Computed values

compound	symmetry	functional	remark	mixing energy relative to Y5Si2O12 and La5Si2O12 in the C2/m structure [meV per atom]
La4YSi2O12	Cm	DFT-HSE06	doubtful: the cell and its end members may not have kept one structure	2.777